Compound & Theory & Remark & Migration barrier of the Al self-interstitial (along [1-10]) [eV] \\
\hline
Al self-diffusion along the Σ11 (113)[1-10] symmetric tilt grain boundary in fcc Al & GGA-PBEsol & the same calculation in r2SCAN missed its lab check; may depend on the cell's width & 0.06 \\